Simulation summary

At the r2SCAN+rVV10 level, an unsupported 8-cation-layer HfO₂ (001) slab cleaved from the monoclinic P21/c phase (in-plane lattice relaxed, with areas as cut, bare) (remark: not checked against measurements) shows an interlayer separation Δz between cation planes 1 and 2 (plane 1 at the surface, two-face average) of 2.614 Å, an interlayer separation Δz between cation planes 2 and 3 (plane 1 at the surface, two-face average) of 2.675 Å, an interlayer separation Δz between cation planes 3 and 4 (plane 1 at the surface, two-face average) of 2.619 Å and an interlayer separation Δz between cation planes 4 and 5 (plane 1 at the surface, two-face average) of 2.659 Å.

According to r2SCAN+rVV10, a free-standing (001) film of 6 cation layers cut from anatase (I41/amd) TiO2 (2×2 cell, with 3 H2O taken up on each face per 57 Å² cell) (remark: not checked against measurements) has an interlayer separation Δz between cation planes 1 and 2 (plane 1 at the surface, two-face average) of 2.385 Å, an interlayer separation Δz between cation planes 2 and 3 (plane 1 at the surface, two-face average) of 2.380 Å and an interlayer separation Δz between cation planes 3 and 4 (plane 1 at the surface, two-face average) of 2.385 Å.